Calculated properties

| Formula | Space group | Method | Result |
|---|---|---|---|
| HfCuAl₂ | Cmcm | r²SCAN | reflectance dip wavelength 520 nm; reflectivity at the dip 45 % |
| AgTi4(PO4)6 | P-1 | r²SCAN | Bader volume averaged over Ag sites 17.9 Å^3; Bader volume averaged over Ti sites 6.8 Å^3; Bader volume averaged over P sites 2.8 Å^3; Bader volume averaged over O sites 15.5 Å^3 |
| ZrRuAl | Cmcm | r²SCAN | minimum Ru–Al interatomic distance 2.59 angstrom; minimum Zr–Ru interatomic distance 2.75 angstrom |
| AuGaTe₂ | P1 | r²SCAN+rVV10 | EFG Vzz (Ga) 11.3 ×10²¹ V/m²; η of the EFG at Ga 0.15; unsigned quadrupole coupling constant (QCC) of Ga 46.8 MHz; highest pure quadrupole resonance frequency of gallium 23.5 MHz |